First-principles data

Task: estimate the PET-OMat-S (machine-learned potential) result for rhombohedral Ga12Ni3CuNb8 (R-3m, rhombohedral).
Answer: B0 155 GPa

Task: estimate the DFT (PBEsol) result for orthorhombic PdPt6Fe (Pmm2, orthorhombic) (using the FeCo6Pd cell parameters).
Answer: mean nearest-neighbour distance 2.439 Å and average Pt-site bond length (12 nearest neighbors) 2.517 Å

Task: estimate the revTPSS result for tetragonal CO2 (P4_2/mnm, tetragonal) (under an applied pressure of 0.5 GPa) (remark: doubtful).
Answer: hole conductivity effective mass (directional harmonic mean) 3.277 m₀

Q: What does DD-RSH-CAM give for trigonal Sb4TeSe3Cl4 (P3m1, trigonal) (biaxially strained by -2.4% in the (0001) plane)?
A: The calculated lowest direct bandgap is 1.894 eV.

Task: estimate the r²SCAN+SOC result for triclinic Au3CuNi2Pt6Ir4 (P1, triclinic).
Answer: density of states within about 0.4 eV of the Fermi energy 1.039 states/eV per atom

Q: What does mBEEF give for monoclinic GeF4 (C2/c, monoclinic)?
A: The calculated lowest direct bandgap is 6.597 eV.

Q: What does r2SCAN meta-GGA give for cubic SnHf3 (Pm-3n, cubic) (using the Nb3Sn cell parameters)?
A: The Poisson's ratio (Hill) is 0.342, the longitudinal wave speed cL in a polycrystal is 4.495 km/s, the polycrystalline transverse sound velocity is 2.203 km/s and the θD from elastic constants is 277.8 K.

Q: What does r²SCAN+rVV10 give for monoclinic BaTeCl (C2/m, monoclinic)?
A: The calculated band gap is 1.81 eV.

Task: estimate the rVV10 result for monoclinic C10Br8 (P2_1/c, monoclinic).
Answer: calculated band gap 1.73 eV

Task: estimate the MS2 result for tetragonal MoZr2Ge2 (P4/mbm, tetragonal).
Answer: density of states within about 0.2 eV of the Fermi energy 0.326 states/eV per atom

Q: What does DFT (PBEsol) give for monoclinic MnGaLi2Se4 (P2/m, monoclinic) (AFM, alternating (001) planes)?
A: The net magnetic moment μ is 0.00 Bohr magnetons per atom.

Q: What does LAK give for orthorhombic HgAs2 (Pna2_1, orthorhombic) (using the ZnAs2 cell parameters) (remark: doubtful)?
A: The hole conductivity effective mass (directional harmonic mean) is 0.340 m₀.

Q: What does HSEsol give for tetragonal UNTe (P4/nmm, tetragonal)?
A: The largest local magnetic moment (spin contribution) is 0.972 μB.

Task: estimate the DFT (PBEsol) result for orthorhombic TaSi2 (Cmcm, orthorhombic) (using the ZrSi2 cell parameters).
Answer: density of states within about 0.2 eV of the Fermi energy 0.463 states/eV per atom

Task: estimate the MACE-MPA-0 (machine-learned potential) result for tetragonal HfGd3O (P-4m2, tetragonal).
Answer: B0 88 GPa

Q: What does HSE06 hybrid DFT give for hexagonal LaSH (P-6m2, hexagonal) (using the YSH cell parameters)?
A: The calculated band gap is 2.78 eV.

Q: What does DFT (PBEsol) give for Mg2Pt9Ru (P4/mmm) (remark: without LO-TO splitting)?
A: The highest-frequency Γ mode without LO–TO splitting is 294 cm-1.

Q: What does DFT (PBEsol) give for tetragonal FeGe2 (I4/mcm, tetragonal) (uniaxial strain ∥ [100]: +1%)?
A: The degree of spin polarisation around EF is -23.09 %, the largest local magnetic moment (spin contribution) is 1.190 μB, the energy relative to the unstrained structure is 1.142 meV atom⁻¹ and the uniaxial stress (+ tensile, − compressive) is 2.750 GPa.
Measurements on unstrained FeGe2 (I4/mcm) find an ordered moment of 1 μB (for Fe, 4.2 K, approximate).

Q: What does PBEsol+SOC give for hexagonal U3O8 (P-62m, hexagonal) (initialized in the P-62m phase) (remark: doubtful)?
A: The largest local magnetic moment (spin contribution) is 0.442 μB, the magnitude of the largest atomic orbital magnetic moment is 0.617 μB and the total-energy difference E − E_Cmmm is -0.88 meV atom⁻¹.

Q: What does HSEsol give for trigonal MoW3S7Te (P3m1, trigonal)?
A: The calculated band gap is 0.74 eV.

Q: What does DFT (PBEsol) give for orthorhombic Al2Cr3C2 (Cmmm, orthorhombic) (remark: not the ground state)?
A: The net magnetic moment μ is 0.28 Bohr magnetons per atom.

Q: What does r2SCAN meta-GGA give for CrCu2ZnN (P4/mmm) (-4.5% biaxial strain in the (001) plane, other dimensions held)?
A: The density of states within about 0.2 eV of the Fermi energy is 0.339 states/eV per atom, the degree of spin polarisation around EF is 2.18 % and the largest local magnetic moment (spin contribution) is 2.639 μB.

Q: What does rev-vdW-DF2 give for TiMnTe4 (P-3m1) (+3% biaxial strain in the (0001) plane, other dimensions held)?
A: The calculated band gap is 0.00 eV.

Task: estimate the r2SCAN meta-GGA result for orthorhombic Al6PSb5 (Pmmm, orthorhombic).
Answer: density of states within about 0.4 eV of the Fermi energy 0.450 states/eV per atom